Simulation summary

## Rh [Fm-3m, no. 225], cleavage through a sheet of Ag on Rh sites in the (111) plane, 4.0 Ag atoms/nm² (1 per 4 primitive surface cells), charge-neutral supercell, cleaved between atomic layers 2.19 Å apart
PBEsol on rescaled r2SCAN geometries results
remark: not checked against measurements; may be of another magnetic state
change in the rigid work of separation per Ag atom (from the pure crystal's): -0.82 eV
peak traction (in rigid separation, estimated at r2SCAN's peak opening): 33.3 GPa
relative change in the peak traction (from the pure crystal's, estimated at r2SCAN's peak opening): -11.9 %

## Cu [Fm-3m], cleavage through a sheet of Ag on Cu sites in the (111) plane, 9.04 Ag per nm² or 1 per 2 primitive cells of the plane, neutral cell, cut between atomic planes 2.06 Å apart
RPBE on rescaled r2SCAN geometries results
remark: not checked against measurements
change in the rigid work of separation per Ag atom (from the pure crystal's): -0.34 eV
peak traction (in rigid separation, estimated at r2SCAN's peak opening): 14.0 GPa
relative change in the peak traction (from the pure crystal's, estimated at r2SCAN's peak opening): -19.1 %